First-principles data

Calculations on Sc₂YLaO₆ (P4/mmm, no. 123) with PBE yield a hole effective mass mh* harmonically averaged over directions of 0.714 m_0.